monoclinic HfO2 (space group P2_1/c), defect pair of a Hf vacancy defect and an O vacancy defect, charge -2, on the O site with 3 Hf at 2.04 to 2.14 Å, atom: O with 2 Hf at 1.93 to 2.00 Å, 2.1 Å from the defect
functional: HSE06 ΔSCF on r2SCAN geometries
remark: such values missed their lab check
core-level O 1s binding-energy shift (relative to the same site in the perfect crystal): -1.52 eV
core-level O 1s binding-energy shift (relative to the mean over O's sites in the perfect crystal): -1.78 eV

pair of (001) TiN electrodes separated by amorphous HfO2 and amorphous SiO2 (stack enriched in O by 1.7 atoms/nm²), added O atom (bonded to 6 Ti at 2.14 to 2.23 Å; 4.2 Å into the electrode from the electrode's outer plane against the amorphous HfO2) at O on N's site (4.2 Å into the electrode from the electrode's outer plane against the amorphous HfO2) in a stack
functional: r2SCAN ΔSCF
remark: atoms' shifts narrowly missed their lab check; one small model of the interface; the shift's zero is unsure by a few tenths of an eV; includes this model's interface dipole
core-level O 1s binding-energy shift (relative to the mean line 3 to 5.5 Å from the metal in the amorphous HfO2 without the defect): 0.17 eV

amorphous oxide with a metal composition of In:Ga:Zn = 1:3:6, O atom (neighbours Ga at 1.82 Å (which has 4 O), Zn at 1.98 Å (4 O), Zn at 2.16 Å (4 O), Zn at 2.19 Å (5 O); 2.8 Å from the defect) at an O vacancy holding one H (charge +1; as H on metal; the missing O was bonded to 2 Ga and 2 Zn; nearest metals Ga at 1.9 Å, Zn at 2.1 Å, Zn at 2.5 Å, Ga at 3.0 Å and Zn at 3.1 Å)
functional: HSE06 ΔSCF on r2SCAN geometries
remark: not checked against measurements; a learned potential made the glass; without the cell's charged background, about 0.2 eV higher per unit of positive charge
core-level O 1s binding-energy shift (relative to its element's mean in the defect-free film): -0.23 eV

amorphous oxide with a metal composition of In:Ga:Zn = 1:1:4, O atom (neighbours Ga at 1.83 Å (which has 4 O), Zn at 1.92 Å (4 O), Zn at 1.98 Å (4 O)), pristine, quenched model 2
functional: HSE06 ΔSCF on r2SCAN geometries
remark: not checked against measurements; a learned potential made the glass
core-level O 1s binding-energy shift (relative to its element's mean in the defect-free film): -0.06 eV

amorphous InGaZnO4, O atom (neighbours Ga at 1.87 Å (which has 5 O), Zn at 1.91 Å (4 O), In at 2.10 Å (5 O); 2.56 Å from the defect) at interstitial H (charge -1; as H on metal; nearest metals Zn at 1.6 Å, In at 2.0 Å, Zn at 2.5 Å, Zn at 2.5 Å and Ga at 3.0 Å)
functional: r2SCAN ΔSCF
remark: not checked against measurements; a learned potential made the glass; usually not the lowest form at this charge; without the cell's charged background, about 0.2 eV higher per unit of positive charge
core-level O 1s binding-energy shift (relative to its element's mean in the defect-free film): -0.44 eV

clean (0001) surface of cobalt, O atom (bonded to 3 Co of the surface; one of 2 alike) of reacted O2 (split into 2 × O (on Co)), adsorbed at an areal density of 1.19/nm²
functional: r2SCAN ΔSCF on r2SCAN+rVV10 geometries
remark: not checked against measurements; other products may be lower
core-level O 1s binding-energy shift (relative to O bonded to 2 H in gaseous H2O, after adding the adsorbate-free surface's work function): -5.68 eV
initial-state part of the O 1s shift (relative to O bonded to 2 H in gaseous H2O, after adding the adsorbate-free surface's work function): 0.72 eV
final-state (screening) part of the O 1s shift (relative to O bonded to 2 H in gaseous H2O, after adding the adsorbate-free surface's work function): -6.40 eV

SiO2-covered GaN(1-100), O atom (bonded to 2 Si at 1.61 Å with an angle of 119°; 1.6 Å into the amorphous SiO2 from the interface) in a stack
functional: PBEsol ΔSCF on HSE06 geometries
remark: atoms' shifts narrowly missed their lab check; one small model of the interface
core-level O 1s binding-energy shift (relative to the mean line inside the amorphous SiO2): -0.13 eV
initial-state part of the O 1s shift (relative to the mean line inside the amorphous SiO2): 0.28 eV
final-state (screening) part of the O 1s shift (relative to the mean line inside the amorphous SiO2): -0.41 eV

amorphous Al2O3 on amorphous SiO2, O atom (bonded to 3 Al at 1.78 to 1.94 Å; 3.5 Å from the defect's centre; 3.7 Å into the amorphous Al2O3 from the interface) at an O vacancy (charge 0; 4.4 Å into the amorphous Al2O3 from the interface) in a stack
functional: PBEsol ΔSCF on HSE06 geometries
remark: atoms' shifts narrowly missed their lab check; one small model of the interface; includes a wider rearrangement of the stack; atoms move off their sites
core-level O 1s binding-energy shift (relative to the same atom without the defect): 0.14 eV
initial-state part of the O 1s shift (relative to the same atom without the defect): 0.08 eV
final-state (screening) part of the O 1s shift (relative to the same atom without the defect): 0.06 eV